First-principles data

Q: What does DFT-HSE06 give for the (100) facet of ClEuO3Ti (C2/m, No. 12) (9.3 Å film)?
A: The largest spin moment on one atom is 5.929 μB.

Q: What does DFT-PBEsol give for a neutral Ti vacancy in TiPbO4 (I41md) (24-atom cell)?
A: The largest spin moment on one atom is 0.506 μB.

Q: What does DFT-HSE06 give for Sc substituting for Mo (5-fold site) in TlMo2O2Cl7 (P-1) (1 in 8) (remark: doubtful: the result may have an error that comes from the set-up or the analysis)?
A: The largest spin moment on one atom is 0.754 μB.

Task: estimate the DFT-PBEsol result for GeLa2NiO6 (C2/m, No. 12) (remark: not the ground state).
Answer: largest spin moment on one atom 1.550 μB

Task: estimate the HSEsol result for MgNi2O4 (Cmcm).
Answer: largest spin moment on one atom 0.960 μB

Task: estimate the HSE12s result for CrIn2Se4 (Imma, No. 74).
Answer: largest spin moment on one atom 3.658 μB

Q: What does DFT-r2SCAN give for a neutral Rh-on-Mn antisite (Rh_Mn) in MnRh2Zr (P4/mmm, No. 123) (32-atom cell) (remark: not the ground state; doubtful: the result may have an error that comes from the set-up or the analysis)?
A: The largest spin moment on one atom is 4.188 μB.

Q: What does DFT-r2SCAN give for the (001) facet of β-BiFeO3 (5.4 Å film) (remark: not the ground state)?
A: The largest spin moment on one atom is 3.896 μB.

Q: What does DFT-HSE06 give for the (001) surface of RuInO4 (P2/c) (7.8 Å film) (remark: not the ground state)?
A: The largest spin moment on one atom is 1.709 μB.

Task: estimate the DFT-HSE06 result for a neutral N monovacancy (V_N) (site 1 of 3) in LaN4NbSr2 (Pmn2_1, No. 31) (32-atom cell) (remark: doubtful: differences from other cells or methods may come from unequal k-meshes, smearings or other settings).
Answer: largest spin moment on one atom 0.041 μB

Task: estimate the DFT-HSE06 result for a neutral H monovacancy (V_H) (site 3 of 4) in H4N2TeZn (P2_1, No. 4) (32-atom cell) (remark: doubtful: differences from other cells or methods may come from unequal k-meshes, smearings or other settings).
Answer: largest spin moment on one atom 0.261 μB

Q: What does DFT-HSE06 give for the (100) surface of Cs2NiBr5 (I4mm) (15.0 Å film)?
A: The largest spin moment on one atom is 1.156 μB.

Q: What does HISS give for the (11-20) facet of Cl6Mn2Pb (P-31m, No. 162) (12.9 Å film) (remark: doubtful: the result may have an error that comes from the set-up or the analysis)?
A: The largest spin moment on one atom is 4.629 μB.

Q: What does MS2 give for a sheet of VPtSe4?
A: The largest spin moment on one atom is 1.245 μB.

Q: What does DFT-HSE06 give for the (001) facet of Ca3CrN3 (Cmcm, No. 63) (10.0 Å film)?
A: The largest spin moment on one atom is 0.880 μB.

Q: What does HISS give for Ir substituting for Nb (Ir_Nb) in monoclinic AlNbO4 (16.7% Ir) (remark: doubtful: differences from other cells or methods may come from unequal k-meshes, smearings or other settings)?
A: The largest spin moment on one atom is 0.887 μB.